At the PBEsol level, Si: silicon with 1 C, 2 O and 1 H added, and 1 Si removed, structure 3b3952 shows an energy change from the start of -1.61 eV.